{"compound": "Mn2WGe", "space_group": "P4/mmm", "system": "(001) in-plane biaxial strain of +2.25%, no out-of-plane cell relaxation", "method": "r2SCAN-L", "density of states within about 0.2 eV of the Fermi energy [states/eV per atom]": 0.407, "mean magnitude of the group velocity on the Fermi surface [10⁵ m/s]": 3.453, "energy difference ΔE with respect to the unstrained lattice [meV atom⁻¹]": 21.96, "half-trace of the in-plane stress tensor (compression negative) [GPa]": 11.64}